At the ωB97M(2)//PBE0-D3(BJ) level, the gas-phase reaction SnMe3(NEt2) → SnHMe3 + EtN=CHMe (remark: not checked against measurements) shows an enthalpy of activation at 298 K (one step) of 247.4 kJ mol⁻¹.

At the ωB97M(2)//PBE0-D3(BJ) level, the gas-phase reaction Sn(hmds)2 + H2O → Sn(hmds)(OH) + SiMe3(NHSiMe3) (hmds: bis(trimethylsilyl)amido) (remark: not checked against measurements; the reactants first form a complex; the barrier from the reactants' complex may be much higher) shows an apparent enthalpy barrier of the single step at 298 K, relative to infinitely separated reactants of -13.5 kJ mol⁻¹.

At the r²SCAN level, 3C-SiC (F-43m) with Sb on 3.7% of the C sites (1.8×10²¹ cm⁻³) (periodic array of neutral dopants, at the undoped r2SCAN lattice) (remark: not checked against measurements) shows a spin–orbit coupling (SOC) contribution to the Fermi level position above the conduction band bottom for rigid-band filling of the pure host to the same electron density of 0.000 eV.

According to harmonic transition-state theory on r2SCAN+rVV10//rev-vdW-DF2, the reaction cyclo[CH2CH2CH2CH2CH2]* → cyclo[CH2CH2CH2CH2CH]* + H* on Si-terminated ZrSi2(021) (axes c < a < b) (remark: the same calculation in rev-vdW-DF2 missed its lab check on barriers; the barrier may be too low, as DFT didn't follow the whole path) has a log10(k1/s⁻¹), forward step, T = 200 °C of 0.0, a log10(k1/s⁻¹), forward step, T = 300 °C of 2.0, a log10(k1/s⁻¹), forward step, T = 400 °C of 3.5, a log10 of the reverse rate coefficient in s⁻¹ per surface site at 300 °C, for unit coverages of the reacting species of -5.8 and a log10 γ at 300 °C, γ = reaction probability per gas-surface collision of -10.4.